Calculated properties

Q: What does harmonic transition-state theory on optB88-vdW//rev-vdW-DF2 give for the cleavage of adsorbed C₂H₄ into adsorbed CH₂CH and one H adatom on the Si-terminated (021) face of TiSi₂ in the C49 structure (lattice constants ordered a < c < b) (remark: the same calculation in rev-vdW-DF2 missed its lab check on barriers)?
A: The base-10 logarithm of the forward reaction rate constant in s⁻¹ at 200 °C is 4.8, the base-10 logarithm of the forward reaction rate constant in s⁻¹ at 300 °C is 6.2, the base-10 logarithm of the forward reaction rate constant in s⁻¹ at 400 °C is 7.2, the log10 of the backward rate constant in site⁻¹ s⁻¹ at 300 °C and unit coverages is 4.7 and the log10 of the reaction probability per gas-surface collision at 300 °C is -1.2.

Q: What does HSE06 on r2SCAN+rVV10 geometries give for a substrate-free HfO₂ film 3 cation layers thick, cut parallel to the (011) plane of the non-polar Pbcn crystal (clean slab, indexed to a 4.9 × 5.7 × 5.2 Å bulk cell) (remark: not checked against measurements)?
A: The energy of the uncleaved crystal above the bulk monoclinic phase (space group P21/c) is 65.5 meV per cation.

Q: What does r2SCAN ΔSCF on r2SCAN+rVV10 geometries give for an N atom (bonded to O and F) of gaseous nitrosyl fluoride (FNO) (gas phase, single molecule)?
A: The N 1s BE (vs. E_vac, one-point calibration to experiment) is 413.06 eV, the shift in N 1s core ionisation energy relative to nitrogen attached to 3 H in NH₃ gas is 7.54 eV, the N 1s binding-energy shift excluding final-state relaxation, relative to N coordinated to 3 H in gaseous NH₃ is 7.16 eV and the N 1s BE shift due to final-state effects, referenced to N with 3 bonded H neighbors in NH₃ vapor is 0.38 eV.

Q: What does ωB97M-V//ωB97X-D3(BJ) give for the gas-phase dissociation SiMe3(NHMe) → SiMe2(NHMe) + CH3 (remark: not checked against measurements)?
A: The bond dissociation energy at 0 K is 3.96 eV.